Computed values

crystal	system	theory	remark	net charge on Zr from ground-state IAO population analysis [e]
orthorhombic Hf0.5Zr0.5O2(100) slab supported on non-crystalline SiO2	Zr atom (bonded to 1 H at 1.90 Å and 6 O at 2.16 to 2.30 Å; bonded to the added H; 1.3 Å into the orthorhombic Hf0.5Zr0.5O2 from the interface) at an O vacancy with added 2 H (charge -2; 0.1 Å into the amorphous SiO2 from the interface) in a stack	HSE06	one small model of the interface; the alloy is an ordered stand-in	1.23